Computed values

AsGaInP in Pmm2, (001) in-plane biaxial strain of -0.8%
functional: M08-SO
calculated band gap: 2.7 eV

C$_8$H$_6$O$_4$S$_2$W in P-1, pressure: 2 GPa
functional: r2SCAN+D3(BJ)
remark: doubtful: the cell isn't fully relaxed
calculated smallest direct gap: 1.740 eV

GeSSnTe in R3m
functional: GGA-PBEsol
remark: doubtful: the gap is so narrow that the bands may be inverted
hole mass (harmonic mean over directions): 0.194 m_e

FeMn$_3$Ni$_3$ in P1
functional: GGA-PBEsol
density of states within about 0.4 eV of the Fermi level: 1.265 states/eV per atom
largest spin moment on one atom: 2.317 μB